DFT results

* Ti2CrGa2 (No. 127): r2SCAN net magnetization 0.42 Bohr magnetons per atom